Calculated properties

SnGeO4 [C2, no. 5]; PBE; volume per atom 21 Å³ per atom
dimolybdenum carbide (Mo2C) [Pbcn, no. 60], (010) surface, 6.1 Å film; MACE-MPA-0 (machine-learned potential); E_surf 2.9 J/m^2
RbO [Immm], (100) surface, 10.4 Å film; TPSS (remark: doubtful: it includes the strain energy of another functional's geometry); E_surf 0.4 J/m^2
In3AsSb2 [P3m1, no. 156], (11-20) surface, 6.8 Å film; PET-MAD-S 1.6 (machine-learned potential); E_surf 0.5 J/m^2
tellurium (Te) [Pm-3m, no. 221], (001) surface, 12.8 Å film; PBE; electronic DOS in a window of about ±0.2 eV centered on the Fermi energy 0.566 states/eV per atom
LiO4I [I41/a], sheet, 3 layers; PBEsol+D3; EA 6.8 eV
θ-Al2O3 [C2/m], (100) surface, 22.9 Å film; HSE06@PBE; EA 2.0 eV [experiment: Al2O3 (amorphous): electron affinity = 3 eV]
HfZrB4 [Immm, no. 71]; PET-MAD-S 1.6 (machine-learned potential); formation energy per atom -1.1 eV/atom
Sr3ZrHfTiO9 [Amm2, no. 38]; mBJ; orientationally averaged effective hole mass (harmonic average) 1.637 m₀
ThCoSi3 [I4mm, no. 107], (100) surface, 8.3 Å film; r2SCAN+rVV10; E_surf 1.6 J/m^2
CdHg2SeTe2 [P3m1], (11-20) surface, 6.9 Å film; r2SCAN; mean nearest-neighbor separation 2.713 Å; slab thickness between the outermost nuclei 5.088 Å; smallest interatomic separation 2.605 Å
In4GaP5 [Imm2, no. 44], (100) surface, 6.1 Å film; optB88-vdW; ionisation energy 5.3 eV
Pb3ZrTi2O9 [Pmm2, no. 25], V_O⁰ defect (site 5 of 6), 30-atom cell; PBE; mean outward NN displacement Δr around the defect 0.006 Å; greatest distance moved by any host atom 0.147 Å
Sn3GeSe4 [Cm, no. 8], isolated sheet, 2 layers; HSE06; calculated E_gap 0.5 eV
2H-SiC [P63mc], neutral C-on-Si antisite, 36-atom cell, Si-rich; SCAN (remark: doubtful: it includes the strain energy of another functional's geometry); formation energy E_f 4.8 eV
Hf2SiGeO8 [Immm, no. 71]; r2SCAN+rVV10; calculated E_gap 2.2 eV
B1 lead(II) selenide, (001) surface, 12.3 Å film; WC; E_surf 0.2 J/m^2
SrAgCuSi [R3m, no. 160]; PET-MAD-S 1.6 (machine-learned potential); formation energy per atom -0.2 eV/atom
InGaAs2 [P3m1, no. 156]; PBEsol; a 4.147 Å; lattice constant c 6.852 Å; calculated density 5.441 g/cc; mean nearest-neighbor separation 2.510 Å; average bond length from In to its 4 closest atoms 2.598 Å
matlockite-type SrFI, isolated sheet, 2 layers; PBE+D3(BJ) (remark: without LO-TO splitting); highest optical phonon frequency at Γ 349 cm^-1
Al2PAs [R3m]; GW (G0W0 from PBE); calculated E_gap 2.0 eV
RbCdScN2 [P-4m2, no. 115]; LDA+U; calculated widest band gap in the vicinity of the Fermi level 0.445 eV; calculated E_LUMO − E_HOMO 0.445 eV
GeSb2SeTe3 [R3m, no. 160], isolated sheet, 1 layer; rev-vdW-DF2; formation energy per atom -0.1 eV/atom
ZrV2N3 [P-3m1, no. 164], (10-10) surface, 7.8 Å film; vdW-DF2 (remark: doubtful: it includes the strain energy of another functional's geometry); E_surf 1.7 J/m^2
InCu3O2 [R-3m, no. 166]; MACE-MPA-0 (machine-learned potential) (remark: without LO-TO splitting); highest optical phonon frequency at Γ 610 cm^-1
Na4AgCl3Br2 [Immm]; r2SCAN; ε∞ (isotropic average) 2.890; directionally averaged long-wavelength refractive index 1.700
NbCu2 [Fd-3m]; PBEsol (remark: doubtful); electronic DOS in a window of about ±0.4 eV centered on the Fermi energy 1.299 states/eV per atom
YLuSe2F2 [R-3m, no. 166], (11-20) surface, 6.1 Å film; PBE; EA 2.9 eV
GeBiSbTe4 [R3m], sheet, 2 layers; PET-OMat-S (machine-learned potential) (remark: doubtful: it includes the strain energy of another functional's geometry); cleavage energy 0.1 J/m^2
Sn2GeSSe5 [P1, no. 1], Cu_i⁰ defect, 36-atom cell; PBE+D3(BJ); greatest distance moved by any host atom 0.270 Å
Sn2S3Te [Ima2, no. 46], Sb_Sn defect (next to 4 S and 2 Te), 1 in 8; SevenNet-0+D3(BJ) (machine-learned potential); substitution energy 0.6 eV
GeSc2Se2Te2 [Pmm2, no. 25]; PBEsol (remark: doubtful: it includes the strain energy of another functional's geometry); formation energy per atom -1.0 eV/atom